formula & space group & case & theory & remark & result & expt. \\
\hline
fluorite-type CoSi2 & Fm-3m & - & DFT (LDA) & - & DOS(EF) 0.333 states/eV per atom; average Fermi velocity 7.705 10⁵ m/s; VRH shear modulus G 77.50 GPa; Young's modulus E in the Hill approximation 205.8 GPa; stiffness matrix element C11 273.3 GPa; stiffness matrix element C12 162.2 GPa & Young's modulus 160 GPa, C11 225 GPa (single crystal, 298 K, ultrasonic), C12 138 GPa (single crystal, 298 K, ultrasonic) \\
TaTiC2 & P-6m2 & at 3 GPa & DFT (PBEsol) & - & DOS(EF) 0.446 states/eV per atom; average Fermi velocity 5.213 10⁵ m/s & - \\
α-Ta2C & P-3m1 & +2.4% biaxial strain in the (0001) plane & DFT (PBE) & - & DOS(EF) 0.251 states/eV per atom; average Fermi velocity 4.008 10⁵ m/s & - \\
zincblende BiIn & - & - & DFT (PBEsol) & - & DOS(EF) 0.090 states/eV per atom & - \\
As & Im-3m & 0.5 GPa & WC & - & DOS(EF) 0.512 states/eV per atom; average Fermi velocity 14.75 10⁵ m/s & - \\
CdMoTa2 & Fm-3m & - & DFT (r2SCAN) & doubtful & DOS(EF) 0.120 states/eV per atom & - \\
hexagonal Ag2O & P-3m1 & +1% [11-20] uniaxial strain & PBE+D4 & - & DOS(EF) 0.668 states/eV per atom; average Fermi velocity 3.683 10⁵ m/s; energy relative to the unstrained structure 0.192 meV/atom; uniaxial stress σ (positive in tension) 0.478 GPa & - \\
Al2PdRu & P4/mmm & lattice fixed to that of RuNiAl2 & DFT (LDA) & - & DOS(EF) 0.194 states/eV per atom; average Fermi velocity 8.106 10⁵ m/s & - \\
InAgTe2 & P3m1 & - & PBE+D3(BJ) & - & DOS(EF) 0.154 states/eV per atom; average Fermi velocity 2.297 10⁵ m/s & - \\
Ni2CoCu3P3 & Amm2 & ε_biax = -1% in the (010) plane & MS2 & - & DOS(EF) 0.512 states/eV per atom & - \\
CuNi & P-6m2 & - & DFT (PBEsol) & - & DOS(EF) 0.772 states/eV per atom; average Fermi velocity 3.787 10⁵ m/s; total energy with respect to the CuPt structure type 14.16 meV/atom & - \\
SiTi & Fm-3m & ε_biax = -0.5% in the (001) plane & DFT (LDA) & - & DOS(EF) 0.271 states/eV per atom; average Fermi velocity 3.492 10⁵ m/s; energy relative to the unstrained structure 0.797 meV/atom; average in-plane stress (tensile positive) -1.685 GPa & - \\